Calculated properties

When gaseous TaMe is calculated with PBE0-D3(BJ), the Ta-L bond length (L bound through C) is 2.063 angstrom, the q(Ta) of the central atom, IAO is 0.27 e and the Bader charge of the central Ta atom is 0.45 e. When gaseous TaMe2⁻ (triplet, anion of: dimethyltantalum) is calculated with ωB97X-D3(BJ) (remark: a ground state's spin is unsure), the distance from central Ta to ligand C is 2.184 angstrom and the C–Ta–C angle is 143 °. We ran ωB97X-D3(BJ) on gaseous TaEtCl2⁻ (doublet, anion of: dichloro(ethyl)tantalum) (remark: a ground state's spin is unsure) and found that its distance from central Ta to ligand C is 2.167 angstrom, its minimum Ta–Cl distance between central atom and ligand is 2.335 angstrom, its longest Ta–Cl distance from the central atom to a ligand is 2.380 angstrom, its minimum bond angle θ(C–Ta–Cl) is 92 °, its largest C–Ta–Cl bond angle is 122 ° and its Cl–Ta–Cl angle is 147 °. When gaseous Ta(iPr)Cl4 is calculated with PBE0-D3(BJ), the Ta-L bond length (L bound through C) is 2.143 angstrom, the shortest Ta–Cl bond distance between the central atom and a ligand is 2.268 angstrom, the longest Ta–Cl coordination distance at the Ta center is 2.321 angstrom, the q(Ta) of the central atom, IAO is 1.34 e and the Bader charge of the central Ta atom is 2.50 e.